DFT results

Calculations on the reaction Ir(EtCp)(cod)* → Ir(cyclo[C(CHCH3)CHCHCHCH])(cod)* + H* on Ir(211) precovered with 7.7 CO per nm² (1.82 nm² cell, cod: 1,5-cyclooctadiene) with optB88-vdW//rev-vdW-DF2 (remark: the same calculation in rev-vdW-DF2 missed its lab check on clean surfaces' barriers; the clean surface was searched harder than the layer; it binds differently on the clean surface) yield a ΔETS relative to the clean surface (gas-phase reference for both) of 1.95 eV.
With rev-vdW-DF2, we obtain for CH3CH2OH(ads) → CH3CH2O(ads) + H(ads) on Me-amd-precovered (2.5 nm⁻²) Rh(111) (1.57 nm² cell, Me-amd: N,N'-dimethylacetamidinate) (remark: this method missed its lab check on clean surfaces' barriers; it binds differently on the clean surface; the clean surface's cell may differ in width) a ΔETS relative to the clean surface (gas-phase reference for both) of -0.14 eV.
Calculations on the reaction CH3OH* → CH3O* + H* on Mo(321) precovered with 3.0 (CH3)3CN per nm² (1.67 nm² cell) with rev-vdW-DF2 (remark: this method missed its lab check on clean surfaces' barriers; the layer has a lower arrangement that the search missed; the search may have missed a lower arrangement of the layer; the clean surface's cell may differ in width) yield a ΔETS relative to the clean surface (gas-phase reference for both) of 0.20 eV.
With RPBE//rev-vdW-DF2, we obtain for the step CH3CH(CH3)OH* → CH3CH(CH2)OH* + H* on DMBD-precovered Ru(0001) (1.3 DMBD/nm²) (1.59 nm² cell, dmbd: 2,3-dimethylbutadiene) (remark: the clean surface's cell may differ in width) a ΔETS relative to the clean surface (gas-phase reference for both) of 0.43 eV.
With optB88-vdW//rev-vdW-DF2, we obtain for the reaction Si2H6* + Cl* → SiH3SiH2* + HCl* on Si-terminated PtSi(011) (axes b < a < c) precovered with 6.3 Cl per nm² (surface cell area 1.58 nm²) (remark: the same calculation in rev-vdW-DF2 missed its lab check on clean surfaces' barriers; the barrier may be too high, as the path starts above the reactants' lowest state; the surface itself rearranges; the layer rearranges into a higher form than its reference, and a lower one may exist; the clean surface's value is doubtful) a ΔETS relative to the clean surface (gas-phase reference for both) of 2.16 eV.
With RPBE//rev-vdW-DF2, we obtain for cleavage of SiH4* into SiH3* + H* on a TaSi2(10-12) slab terminated by Si and pre-covered by 7.9 CH3O per nm² (surface cell area 1.53 nm²) (remark: the layer has a lower arrangement that the search missed; the surface itself rearranges; counts from the reactant's rearranged layer; the top may be too high, as its layer is in a higher form than the reactant's; the search may have missed a lower arrangement of the layer; may include a further rebuilding of the surface; it binds differently on the clean surface) a ΔETS relative to the clean surface (gas-phase reference for both) of 1.64 eV.
With rev-vdW-DF2, we obtain for the reaction Mo((CH3)3CN)2(N(CH3)2)2* → Mo((CH3)3CN)(N(CH3)2)2* + (CH3)3CN* on Si-terminated tetragonal MoSi2(112) precovered with 19.4 Mo per nm² (surface cell area 1.65 nm²) (remark: this method missed its lab check on clean surfaces' barriers; the clean surface was searched harder than the layer; only an estimate, as no saddle converged; the clean surface's value is doubtful) a ΔETS relative to the clean surface (gas-phase reference for both) of -4.41 eV.
With optB88-vdW//rev-vdW-DF2, we obtain for the reaction cyclo[CCCHCHCHCH]* → cyclo[CCCCHCHCH]* + H* on Si-terminated tetragonal WSi2(112) precovered with 14.5 Si per nm² (surface cell area 1.24 nm²) (remark: the same calculation in rev-vdW-DF2 missed its lab check on clean surfaces' barriers; the barrier may be far too high, as the path may not begin at the reactant's lowest pose; the surface itself rearranges; the search may have missed a lower arrangement of the layer) a ΔETS relative to the clean surface (gas-phase reference for both) of -0.21 eV.
Calculations on the reaction SiH3CH3* → CH3* + SiH3* on Si-terminated MnP-type RhSi(011) (axes b < a < c) precovered with 4.4 CH2CHCH2 per nm² (surface cell area 1.58 nm²) with rev-vdW-DF2 (remark: this method missed its lab check on clean surfaces' barriers; the barrier may be too high, as the path starts above the reactants' lowest state; the layer rearranges into a higher form than its reference, and a lower one may exist; it binds differently on the clean surface) yield a ΔETS relative to the clean surface (gas-phase reference for both) of 2.47 eV.
With RPBE//rev-vdW-DF2, we obtain for the reaction Al(CH3CH(CH2)CH3)3* → Al(CH3CH(CH2)CH3)2* + CH3CH(CH2)CH3* on Al-terminated RuAl(100) precovered with 1.9 (EtCp) per nm² (1.61 nm² cell) (remark: counts from the reactant's rearranged layer; the top may be too high, as its layer is in a higher form than the reactant's; the search may have missed a lower arrangement of the layer; the clean surface was searched harder than the layer; it binds differently on the clean surface) a ΔETS relative to the clean surface (gas-phase reference for both) of 1.74 eV.
Calculations on Al(CH3)2Cl* → Al(CH3)Cl* + CH3* over Al-terminated θ-phase CuAl2(001), hfac precoverage 2.2 nm⁻² (1.83 nm² cell, hfac: hexafluoroacetylacetonate) with optB88-vdW//rev-vdW-DF2 (remark: the same calculation in rev-vdW-DF2 missed its lab check on clean surfaces' barriers; the layer has a lower arrangement that the search missed; counts from the reactant's rearranged layer; the top may be too high, as its layer is in a higher form than the reactant's; the search may have missed a lower arrangement of the layer; it binds differently on the clean surface; the clean surface's cell may differ in width) yield a ΔETS relative to the clean surface (gas-phase reference for both) of 0.48 eV.
Calculations on the SiH4* + I* → SiH3* + HI* step on Si-terminated NbSi2(10-12) bearing an I precoverage of 5.2 atoms per nm² (surface cell area 1.53 nm²) with r2SCAN+rVV10//rev-vdW-DF2 (remark: the same calculation in rev-vdW-DF2 missed its lab check on clean surfaces' barriers; the barrier may be too high, as the path starts above the reactants' lowest state; the layer rearranges into a higher form than its reference, and a lower one may exist) yield a ΔETS relative to the clean surface (gas-phase reference for both) of 1.52 eV.
Calculations on H2* dissociation to 2 H* on Al3Sc(111) (Al/Sc termination, 6.0 I/nm² precoverage) (surface cell area 1.16 nm²) with optB88-vdW//rev-vdW-DF2 (remark: the same calculation in rev-vdW-DF2 missed its lab check on clean surfaces' barriers; it binds differently on the clean surface) yield a ΔETS relative to the clean surface (gas-phase reference for both) of 0.23 eV.
Calculations on the elementary step SiH4* → SiH3* + H* on the Co/Si-terminated CoSi(100) surface precovered by 1.3 iPr-amd nm⁻² (1.56 nm² cell, iPr-amd: N,N'-diisopropylacetamidinate) with rev-vdW-DF2 (remark: this method missed its lab check on clean surfaces' barriers; the saddle has no imaginary mode on a rigid slab; the saddle is mainly another motion than the bond's breaking; the clean surface's value is doubtful; the clean surface's cell may differ in width) yield a ΔETS relative to the clean surface (gas-phase reference for both) of -0.11 eV.
Calculations on the reaction Ni(acac)2* → Ni(acac)* + acac* on Al/Ni-terminated NiAl(110) precovered with 11.0 H per nm² (1.64 nm² cell, acac: acetylacetonate) with optB88-vdW//rev-vdW-DF2 (remark: the same calculation in rev-vdW-DF2 missed its lab check on clean surfaces' barriers; the saddle has no imaginary mode on a rigid slab; DFT didn't follow the whole path; the saddle is mainly another motion than the bond's breaking; the clean surface's value is doubtful; it binds differently on the clean surface) yield a ΔETS relative to the clean surface (gas-phase reference for both) of 0.12 eV.
With RPBE//rev-vdW-DF2, we obtain for the reaction SiH4* → SiH3* + H* on Ni/Si-terminated NiSi(111) precovered with 1.9 Me-amd per nm² (1.54 nm² cell, Me-amd: N,N'-dimethylacetamidinate) (remark: the search may have missed a lower arrangement of the layer; the clean surface's cell may differ in width; the clean surface's value is doubtful; it binds differently on the clean surface) a ΔETS relative to the clean surface (gas-phase reference for both) of 0.19 eV.